Calculated properties

lone cesium atom on a free-standing one-layer 1T-HfS2 membrane with two S vacancies, one in each face and as near each other as possible, adsorbed state, relaxed | r²SCAN+rVV10 (remark: this method missed its lab check) | distance from the sheet's mid-plane 3.57 Å